DFT results

Within DFT (LDA), the (001) Zr2TiN3 surface (space group Immm) (slab thickness = 18.9 Å) (remark: doubtful: it includes the strain energy of another functional's geometry) is found to have a surface energy of 3.11 J/m2.